{"compound": "decomposition of SiH3CH3* to SiH2CH3* + H* on Co/Si-terminated CoSi(100) preloaded with 1.9 (Cp)/nm²", "system": "slab area 1.56 × 10⁻¹⁴ cm² per cell", "method": "RPBE//rev-vdW-DF2", "remark": "the clean surface's cell may differ in width", "energy of the transition state less that on the clean surface, both relative to the gas [eV]": 0.03}
{"compound": "bare wurtzite ZnO(10-10)", "system": "Cl atom (in BCl2; bonded to B, and to Zn of the surface) of reacted BCl3 (split into BCl2 (on O and Zn) and Cl (on Zn)), coverage 0.75 per nm²", "method": "PBEsol ΔSCF on r2SCAN+rVV10 geometries", "remark": "not checked against measurements; other products may be lower", "core-level Cl 2p3/2 binding-energy shift (relative to Cl bonded to B in gaseous BCl3) [eV]": -0.98}
{"compound": "a-Al2O3/a-SiO2 stack", "system": "O atom (bonded to 1 H at 0.99 Å and 2 Al at 1.82 to 1.83 Å; bonded to the added H; 4.6 Å into the amorphous Al2O3 from the interface) at an O vacancy with added 2 H (charge +2; 3.0 Å into the amorphous Al2O3 from the interface) in a stack", "method": "DFT-HSE06", "remark": "one small model of the interface", "intrinsic-atomic-orbital (IAO) charge of O (ground state) [e]": -0.78}
{"compound": "rhombohedral YOF", "space_group": "R-3m", "system": "substitutional iron on the yttrium site", "method": "r2SCAN with HSE06 band edges", "remark": "less sure for a partly filled d or f shell; the host's gap may be too narrow; this method missed its lab check", "transition level above valence band (0/-1) [eV]": 3.95, "transition level below conduction band (0/-1) [eV]": 2.69, "transition level above valence band (-1/-2) [eV]": 5.62, "transition level below conduction band (-1/-2) [eV]": 1.01}
{"compound": "Zn2SnO4 (P4122), with 12.5% of Zn replaced by In (3.1 × 10^21 cm^-3)", "system": "periodic neutral impurity centers of point group 2, first coordination shell of 4 O, pristine r2SCAN lattice vectors, non-SOC calculation", "method": "HSE06 on r2SCAN geometries", "remark": "not checked against measurements; another form is close in energy, and other methods may prefer it", "Fermi level above the conduction band edge (undoped host with as many electrons in rigid bands) [eV]": 1.938, "density of states at the Fermi level (undoped host with as many electrons in rigid bands) [per eV per cm³]": 3.4e+21}
{"compound": "N_O near the interface of the SiO2-capped polar faces of GaN", "system": "6.0 Å from the N-face GaN (000-1) interface (interface 2) into the amorphous SiO2, bonded to 2 Si", "method": "TASK", "remark": "one site in one model; the same calculation in HSE06 missed its lab check", "effective correlation energy U (charge 0) [eV]": 2.22}
{"compound": "baddeleyite-type HfO2", "system": "tungsten–hydrogen defect pair (W_Hf–H_i), total magnetization (μB): 2 for q = -1, 1 for q = -2, metastable minimum for q = -1", "method": "DD-r2SCAN", "remark": "such values missed their lab check", "relaxation energy (charge -1, from the geometry of charge -2) [eV]": 1.71, "Huang Rhys factor (charge -1, from the geometry of charge -2)": 69, "effective phonon energy (charge -1, along the -1/-2 configuration coordinate) [meV]": 22, "relaxation energy (charge -2, from the geometry of charge -1) [eV]": 1.18, "Huang Rhys factor (charge -2, from the geometry of charge -1)": 44, "effective phonon energy (charge -2, along the -1/-2 configuration coordinate) [meV]": 22}
{"compound": "h-BN", "space_group": "P63/mmc", "system": "O on N's site next to O on N's site, at the measured lattice, charge 0, C1 symmetry, atom: the defect's O with the longer distance to its nearest B, with 2 B as neighbours", "method": "DFT-PBEsol", "single-atom (Einstein) wavenumber (stiffest axis, with all other atoms held) [cm-1]": 940}
{"compound": "Si-I", "system": "carbon–cobalt defect pair (C_Si–Co_i), spin magnetic moments of 2 and 1 μB in charge states +1 and 0, respectively", "method": "DD-r2SCAN", "remark": "the pair isn't bound at some charges", "transition level above valence band (+1/0) [eV]": 0.39, "transition level below conduction band (+1/0) [eV]": 0.76}
{"compound": "FeF3(01-12) at its fivefold site", "system": "reaction Fe* + 3 F* + 2 Sn(acac)2(g) → Fe vacancy + FeF(acac)2(g) + 2 SnF(acac)(g) at a top Fe atom (originally bonded to 5 F), periodic surface cell, 1.33 nm² in area", "method": "ωB97M-V//r2SCAN+rVV10", "remark": "r2SCAN+rVV10 missed its lab check on which materials etch", "overall reaction energy per atom removed [eV]": 3.31}
{"compound": "amorphous In-Ga-Zn oxide (In:Ga:Zn = 2:3:1)", "system": "nearest metal to an H on metal at interstitial H (charge -1)", "method": "HSE06 on r2SCAN geometries", "remark": "such values missed their lab check; a learned potential made the glass; most sites include a lasting rearrangement of the glass; most sites probably have a lower form", "size of the quadrupole coupling C_Q of ⁷¹Ga (mean over 15 sites where that is Ga) [MHz]": 20.3, "size of the quadrupole coupling C_Q of ⁷¹Ga (lowest of 15 sites where that is Ga) [MHz]": 10.2, "size of the quadrupole coupling C_Q of ⁷¹Ga (highest of 15 sites where that is Ga) [MHz]": 36.4, "scatter (1σ) of the size of the quadrupole coupling C_Q of ⁷¹Ga (over 15 sites where that is Ga) [MHz]": 8.2, "size of the quadrupole coupling C_Q of ⁷¹Ga (mean over the 7 sites where it's bonded to 3 O and 1 H) [MHz]": 22.2, "size of the quadrupole coupling C_Q of ⁷¹Ga (mean over the 6 sites where it's bonded to 4 O and 1 H) [MHz]": 17.2}
{"compound": "monoclinic ZrO2", "space_group": "P21/c", "system": "Cl on O's site next to Ga on Zr's site, charge -1, spin 1/2, on the O site with 3 Zr at a mean 2.09 Å, about C1 symmetry, nucleus: Zr with 7 O at 2.07 to 2.27 Å, 3.18 Å from the atom with the most spin", "method": "r2SCAN on HSE06 geometries", "remark": "hardly checked against measurements for such a metal; this charge is never the stable one; the orbital term is left out, and may be large; the isotropic part lacks core polarization; in a test radical the isotropic part was over 25% off the all-electron value", "axial ⁹¹Zr hyperfine coupling b (A∥ = a + 2b) [MHz]": -6.36}
{"compound": "Hhfac adsorbed on Al/Cu-terminated η2-CuAl(001) (axes b < c < a)", "system": "Hhfac: hexafluoroacetylacetone (enol)", "method": "rev-vdW-DF2", "remark": "this method missed its lab check on binding energies", "harmonic free energy of adsorption at 10 Pa (200 °C) [eV]": -1.47, "harmonic free energy of adsorption at 10 Pa (300 °C) [eV]": -1.16, "harmonic free energy of adsorption at 10 Pa (400 °C) [eV]": -0.86}
{"compound": "C-type Y2O3", "system": "substitutional zinc on the yttrium site, Y site surrounded by 6 O atoms averaging 2.28 Å away, m_tot(q = +1) = 2 μB, m_tot(q = 0) = 1 μB", "method": "DFT-HSE06", "remark": "the same atoms are lower as another defect; such values missed their lab check", "relaxation energy (charge +1, from the geometry of charge 0) [eV]": 0.97, "Huang Rhys factor (charge +1, from the geometry of charge 0)": 27, "effective phonon energy (charge +1, along the +1/0 configuration coordinate) [meV]": 30, "relaxation energy (charge 0, from the geometry of charge +1) [eV]": 1.20, "Huang Rhys factor (charge 0, from the geometry of charge +1)": 31, "effective phonon energy (charge 0, along the +1/0 configuration coordinate) [meV]": 33}
{"compound": "gaseous AlCl2(dmp)", "system": "name: dichloro(3-dimethylaminopropyl)aluminium", "method": "CCSD(T)//ωB97X-D3(BJ)", "remark": "not checked against measurements; the ion is at best metastable; a dipole-bound anion wouldn't show in this basis", "adiabatic electron affinity [eV]": -0.58}
{"compound": "amorphous In-Ga mixed oxide with a molar In-to-Ga ratio of 2:1", "system": "O atom (neighbours In at 2.08 Å (which has 5 O), In at 2.09 Å (5 O), In at 2.24 Å (6 O); 2.63 Å from the defect) at an O vacancy (charge +2; the missing O was bonded to 2 In and 1 Ga; nearest metals Ga at 2.1 Å, In at 2.3 Å, In at 2.4 Å, In at 3.4 Å and In at 3.6 Å), 1 eV broadening, energies calibrated against the measured ZnO peak", "method": "r2SCAN with a full core hole", "remark": "not checked against measurements; a learned potential made the glass", "peak cross-section of the O K-edge absorption (1st of 3 peaks) [Mb]": 0.95, "peak cross-section of the O K-edge absorption (2nd of 3 peaks) [Mb]": 0.69, "peak cross-section of the O K-edge absorption (3rd of 3 peaks) [Mb]": 0.36}
{"compound": "Ru", "space_group": "P63/mmc", "system": "brittle cleavage along a (0001) sheet of Cu solutes occupying Ru lattice sites, 1 Cu per 3 primitive in-plane unit cells (planar density 5.26 × 10¹⁴ cm⁻²), electrically neutral cell, fracture plane between layers initially 2.13 Å apart", "method": "DFT-r2SCAN", "rigid separation energy (at a rigid opening of 2.2 Å) [J/m²]": 4.703, "rigid separation energy (rigidly separated, far apart) [J/m²]": 5.135}
{"compound": "β-SiC", "system": "boron–oxygen defect pair (B_C–O_C), 3C polytype, charge +1, Cs symmetry, local vibrational mode: the only one, mainly a stretch of Si-B", "method": "RPBE at r2SCAN's lattice", "remark": "may lie within the host's longitudinal optical band", "harmonic wavenumber [cm-1]": 957}
{"compound": "wurtzite AlN", "space_group": "P63mc", "system": "C on N's site next to C on N's site, charge +1, spin 1/2, about Cs symmetry, nucleus: Al with 4 N at 1.88 to 1.90 Å, 4.92 Å from the atom with the most spin, mean of 2 alike", "method": "r2SCAN on HSE06 geometries", "remark": "this charge is never the stable one", "quadrupole coupling eQVzz/h of ²⁷Al [MHz]": 1.68, "net spin on the atom (in its Voronoi cell) [electrons]": 0.003}
{"compound": "Fe_6 on clean RuO2(110)", "system": "lowest-energy isomer identified, without surface reaction", "method": "r2SCAN+rVV10", "remark": "this method missed its lab check; rests on an intact structure that is metastable against reacting with the surface; the slab's magnetism may be an artefact", "binding energy per atom against isolated adatoms (positive if bound) [eV]": 0.28, "energy to detach one atom as an isolated adatom [eV]": 0.37, "energy per atom relative to the bulk metal [eV]": 0.45, "binding energy per atom against free atoms (positive if bound) [eV]": 4.44, "energy to split into adsorbed clusters of 4 and 2 atoms [eV]": 0.73, "energy to split into adsorbed clusters of 3 and 3 atoms [eV]": 0.60}
{"compound": "periclase (MgO)", "system": "substitutional gold on the magnesium site, spin magnetic moments of 1 and 0 μB in charge states 0 and -1, respectively", "method": "HISS", "remark": "such values missed their lab check", "emission width at 0 K (electron capture at charge 0) [eV]": 0.76, "emission width at 0 K (hole capture at charge -1) [eV]": 0.70}
{"compound": "a-Si3N4 surface at coverages of 4.3 nm⁻² for NH2 and 4.3 nm⁻² for NH", "system": "etch step (*N)2Si(OH)2 + H2O(g) → (*N)Si(OH)3 + *NH (H2O breaking the Si-N back bond, with a neighbouring group of the surface as the proton's relay; once the site has reacted with 1 H2O), central Si with r(Si–O) = 1.65, 1.66 Å and r(Si–N) = 1.74, 1.74 Å before reaction, scissile bond 1.74 Å, A_cell = 1.16 nm²", "method": "rev-vdW-DF2//r2SCAN+rVV10", "remark": "not checked against measurements; its edge-sharing tetrahedra may be unusually reactive; one patch of a glass that a learned potential made; one site of one small amorphous model; the surface is metastable, as it has a lower form", "reaction energy (from the separated reactants to the product) [eV]": -0.86}
{"compound": "adsorbate-free Cu(100) surface", "system": "ordered monolayer of the alcohol C8H18O (R-OH → RO* + ½ H2, R = octyl), 3.94 × 10¹⁴ molecules/cm², 1 per cell", "method": "rev-vdW-DF2", "remark": "this kind of calculation missed its lab check", "monolayer thickness (from the uncoated surface's top atom to the molecules', not counting H) [Å]": 9.0}
{"compound": "fluorinated anatase TiO2 (101) slab with 10.3 F atoms per square nanometre", "system": "reaction Ti* + NH3(g) → Ti(NH3)* at a top Ti atom (originally bonded to 4 O and 2 F), periodic surface cell, 1.16 nm² in area", "method": "rev-vdW-DF2//r2SCAN+rVV10", "remark": "not checked against measurements", "reaction energy of the ligand's uptake [eV]": -0.66}